Computed values

With PBEsol, we obtain for V2IrC [#160] (uniaxial strain ε = +1% along [11-20]) an average volume per atom of 11.3 Å3/atom.

Calculations on Ta10VMo [#12] with r2SCAN+rVV10 yield an average volume per atom of 17.3 Å3/atom.